First-principles data

Calculations on ZrHf$_{12}$N$_7$ [R$\bar{3}$] with r2SCAN yield a density of 12.79 g/cm³, an energy above competing phases of 94 meV/atom, a cohesive energy of 7.11 eV/atom and a states at Fermi level of 0.58 per eV per atom. Calculations on ZnNi$_4$Sc [F$\bar{4}$3m] with r2SCAN yield a volume of 12.5 Å³ per atom. With r2SCAN+rVV10, we obtain for BiRb$_3$O(22$\bar{1}$) [Cm] (remark: may be polar) a surface energy of 0.33 J/m². Calculations on Al$_7$BiAg$_{16}$B$_8$Se$_{32}$ [P1] with r2SCANh yield a computed band gap of 2.08 eV. Calculations on GaHf$_3$Ge$_4$Te [I$\bar{4}$m2] with r2SCAN+rVV10 yield an energy of formation of -0.60 eV per atom. Calculations on Al$_2$Mg$_{13}$O$_{16}$ [C2/m] with r2SCAN yield a volume of 9.3 Å³ per atom. Calculations on BeOsSi(001) [I4mm] with r2SCAN (remark: may be polar) yield a surface energy of 2.54 J/m². Calculations on NbTaLaCsO$_7$ [Cm] with r2SCAN yield an energy above competing phases of 0 meV/atom. Calculations on V$_7$Nd$_8$SiO$_{32}$ [Pmm2] with r2SCAN yield an energy of formation of -3.21 eV per atom. With the study of doping limits (r2SCAN+rVV10, against HSE06's band edges), we obtain for Al$_5$GaZn$_3$Se$_{10}$S$_2$ [C2] a p-type doping limit above the valence-band top of 1.29 eV, a n-type doping limit below the conduction-band bottom of 1.13 eV and a lower doping limit of 1.13 eV. With r2SCAN, we obtain for Ni$_{12}$Ge$_4$SiTe$_7$ [R3m] a volume of 18.7 Å³ per atom. With r2SCAN, we obtain for Zn$_2$B$_9$N$_9$ [P$\bar{6}$2m] (NSP calculation) an energy of formation of -1.16 eV per atom. With HSE06, we obtain for Ga$_3$Sc$_6$Au$_2$AgO$_{15}$ [Cm] a computed band gap of 3.16 eV. Calculations on Pb$_3$Pd$_5$ [C2/c] with revTPSS yield a volume of 18.4 Å³ per atom. With r2SCAN, we obtain for V$_2$GaK$_3$O$_8$ [C2] a shear modulus of 17 GPa and a Young's modulus of 44 GPa. With B3LYP, we obtain for Sn$_{15}$AcBa$_{16}$O$_{47}$F [P1] a computed band gap of 2.78 eV. Calculations on V$_2$PdF$_{12}$ [R$\bar{3}$] with r2SCAN+U+rVV10 yield a largest atomic moment of 1.40 μB, a magnetisation of 0.00 T and a lead of parallel spins over the best other order of -3 meV per magnetic atom. Calculations on BiRaCsTeO$_6$ [R$\bar{3}$m] with PBEsol yield a volume of 15.9 Å³ per atom. With HSEsol, we obtain for Ga$_{15}$CdAs$_{15}$Po [Cm] a net moment of 0.00 μB per atom. Calculations on Co$_6$GeB$_2$ [Immm] with r2SCAN yield an energy of formation of -0.09 eV per atom. Calculations on BaCuAl4Si2 [R-3m] with r2SCAN yield a volume of 20.9 Å³ per atom. Calculations on AlVOs$_2$ [Fm$\bar{3}$m] with r2SCAN yield a shear modulus of 163 GPa and a Young's modulus of 413 GPa. Calculations on lanthanum dialuminide [P6/mmm] with r2SCAN yield a density of 4.15 g/cm³, an energy above competing phases of 27 meV/atom, a cohesive energy of 4.22 eV/atom and a states at Fermi level of 0.52 per eV per atom. When LaAl2 (Fd-3m) is measured, the density is 4.74 g/cm³ (X-ray density). With r2SCAN, we obtain for a neutral Ni vacancy in LaNi2Pt3 [P6/mmm] a change of the net moment by a vacancy of 1.61 μB. With r2SCAN, we obtain for InNi$_3$Mn$_2$(11$\bar{2}$0) [P$\bar{3}$m1] a work function of 4.58 eV. Calculations on Al$_5$Mg$_3$BiTe$_9$ [P1] with r2SCAN+rVV10 yield an energy of formation of -0.61 eV per atom. With r2SCAN+rVV10, we obtain for MgPr$_{11}$SrBr$_{35}$ [Pm] (remark: 4f moments left out) a net moment of 0.00 μB per atom. Calculations on PtHo$_2$(112) [Pnma] with r2SCAN yield a work function of 3.44 eV. With r2SCAN, we obtain for WLi$_4$O$_5$ [P$\bar{1}$] a shear modulus of 61 GPa and a Young's modulus of 151 GPa. With r2SCAN, we obtain for ordered Sn$_{0.5}$Ge$_{0.5}$I$_2$ [P2/m] a volume of 40.5 Å³ per atom. Calculations on RuCr$_3$O$_6$ [C2] with r2SCAN yield a computed band gap of 0.66 eV. Calculations on KNa3Pd10P20 [P-1] with r2SCAN yield a net moment of 0.00 μB per atom.